Calculated properties

r2SCAN gives monoclinic RbCuMnS3 in P21/m, #11 a formation energy from the elements of -0.87 eV per atom.

r2SCAN predicts that tetragonal Rb4Au2O in I4/mmm, #139 has a formation energy from the elements of -0.62 eV per atom.

r²SCAN+rVV10 gives C8H9NO3 in P21 a formation energy from the elements of -0.26 eV per atom.

r2SCAN gives monoclinic Rb2AuF6 in C2/m, #12 a formation energy from the elements of -2.07 eV per atom.

r²SCAN+rVV10 predicts that monoclinic C16H14BrNO2 in P21, #4 has a formation energy from the elements of -0.10 eV per atom.

r2SCAN gives monoclinic KCu3F8 in C2/m, #12 a formation energy from the elements of -2.00 eV per atom.

r²SCAN+rVV10 gives hexagonal BaMo6Te3S3 in P-6, #174 a formation energy from the elements of -0.75 eV per atom.

r2SCAN predicts that Pt3Cu3In2 in Pmmm has a formation energy from the elements of -0.33 eV per atom.

r2SCAN predicts that Remeika phase Pr3Rh4Sn13 has a formation energy from the elements of -0.58 eV per atom.

r²SCAN+rVV10 gives orthorhombic Ag3ReBr8 in C222, #21 a formation energy from the elements of -0.39 eV per atom.

r2SCAN gives tetragonal La2NiPt3Sb4 in P-4m2, #115 a formation energy from the elements of -0.91 eV per atom.

r2SCAN gives monoclinic Cs2RaNb2O7 in C2/m, #12 a formation energy from the elements of -2.79 eV per atom.

r²SCAN+rVV10 gives monoclinic Na3YNp2Se6 in C2/m, #12 a formation energy from the elements of -1.82 eV per atom.

r2SCAN gives rhombohedral Zr2MnIr3 in R-3m, #166 a formation energy from the elements of -0.80 eV per atom.

r²SCAN+rVV10 gives monoclinic Ta2VS6 in Cm, #8 a formation energy from the elements of -1.17 eV per atom.

r2SCAN predicts that orthorhombic ScMnGa2 in Cmcm, #63 has a formation energy from the elements of -0.49 eV per atom.

r2SCAN predicts that orthorhombic Sr2CuNiN2 in Pmmm, #47 has a formation energy from the elements of -0.58 eV per atom.

r2SCAN predicts that Pd6Pt3Al in P21/m has a formation energy from the elements of -0.28 eV per atom.

r²SCAN+rVV10 predicts that Sn3Bi2Sb6 in R-3m has a formation energy from the elements of 0.01 eV per atom.

r2SCAN predicts that monoclinic Sr2MgIn3 in Cm, #8 has a formation energy from the elements of -0.52 eV per atom.

r²SCAN+rVV10 gives triclinic C18H14BrNO2S in P-1, #2 a formation energy from the elements of -0.08 eV per atom.

r2SCAN predicts that orthorhombic VGaAl in Cmmm, #65 has a formation energy from the elements of -0.22 eV per atom.

r2SCAN predicts that tetragonal MnNi6Al in P4/mmm, #123 has a formation energy from the elements of -0.30 eV per atom.

r2SCAN predicts that orthorhombic Cu2O3 in Cmmm, #65 has a formation energy from the elements of -0.55 eV per atom.

r2SCAN gives V6GeSb in Pm-3 a formation energy from the elements of -0.32 eV per atom.

r²SCAN+rVV10 gives orthorhombic La3PtSe2 in Immm, #71 a formation energy from the elements of -1.88 eV per atom.

r²SCAN+rVV10 predicts that Cs2SnAs2 in Ibam has a formation energy from the elements of -0.60 eV per atom.

r²SCAN+U+rVV10 predicts that trigonal MnGe2I6 in P-31m, #162 has a formation energy from the elements of -0.49 eV per atom.

r2SCAN gives orthorhombic Ca3NbN3 in Cmcm, #63 a formation energy from the elements of -1.21 eV per atom.

r²SCAN+rVV10 gives monoclinic KAgPuBr5 in C2/c, #15 a formation energy from the elements of -1.53 eV per atom.

r²SCAN+rVV10 gives rhombohedral Y8AsTe3S3 in R-3m, #166 a formation energy from the elements of -1.78 eV per atom.

r2SCAN gives YNi6As4 in P-6m2 a formation energy from the elements of -0.49 eV per atom.